rev-vdW-DF2 predicts that Zr(C2H4)CpCl2 adsorbed on Al-terminated D023-ZrAl3(110) has a longest zirconium-chlorine bond length in the adsorbate of 2.67 Å.